At the r2SCAN meta-GGA level, GeRh3Sm2 (#166) shows an absorption of a small sphere in water (400 to 700 nm) of 14 μm²/μm³ and an absorption of a small sphere in water (700 to 1350 nm) of 3.9 μm²/μm³.
At the r2SCAN meta-GGA level, Y4InN2S (P-6m2) shows an absorption of a small sphere in water (400 to 700 nm) of 26 μm²/μm³ and an absorption of a small sphere in water (700 to 1350 nm) of 8.7 μm²/μm³.
According to r2SCAN meta-GGA, Ag3Y (#59) has an absorption of a small sphere in water (400 to 700 nm) of 29 μm²/μm³ and an absorption of a small sphere in water (700 to 1350 nm) of 5.5 μm²/μm³.
At the r2SCAN meta-GGA level, Ca2Al7 (R-3m) shows an absorption of a small sphere in water (400 to 700 nm) of 10 μm²/μm³ and an absorption of a small sphere in water (700 to 1350 nm) of 3.3 μm²/μm³.
According to r2SCAN meta-GGA, C4NbTaTi2 (#10) has an absorption of a small sphere in water (400 to 700 nm) of 11 μm²/μm³ and an absorption of a small sphere in water (700 to 1350 nm) of 12 μm²/μm³.
According to r2SCAN meta-GGA, BaLa2Pt9 (#166) has an absorption of a small sphere in water (400 to 700 nm) of 14 μm²/μm³ and an absorption of a small sphere in water (700 to 1350 nm) of 4.5 μm²/μm³.
According to r2SCAN meta-GGA, Ag7MgZn5 (#44) has an absorption of a small sphere in water (400 to 700 nm) of 12 μm²/μm³ and an absorption of a small sphere in water (700 to 1350 nm) of 3.2 μm²/μm³.
At the r2SCAN meta-GGA level, Ru6Si5Ti (#65) shows an absorption of a small sphere in water (400 to 700 nm) of 6.3 μm²/μm³ and an absorption of a small sphere in water (700 to 1350 nm) of 4.3 μm²/μm³.
At the r2SCAN meta-GGA level, BiLa2Rh5Zn2 (#127) shows an absorption of a small sphere in water (400 to 700 nm) of 13 μm²/μm³ and an absorption of a small sphere in water (700 to 1350 nm) of 5.5 μm²/μm³.
At the r2SCAN meta-GGA level, CuPt4Si3Y2 (#115) shows an absorption of a small sphere in water (400 to 700 nm) of 21 μm²/μm³ and an absorption of a small sphere in water (700 to 1350 nm) of 6.9 μm²/μm³.
At the r2SCAN meta-GGA level, As3NaPd4 (#44) shows an absorption of a small sphere in water (400 to 700 nm) of 21 μm²/μm³ and an absorption of a small sphere in water (700 to 1350 nm) of 6.1 μm²/μm³.
According to r2SCAN meta-GGA, MoTi3Zn2 (#123) has an absorption of a small sphere in water (400 to 700 nm) of 13 μm²/μm³ and an absorption of a small sphere in water (700 to 1350 nm) of 5.1 μm²/μm³.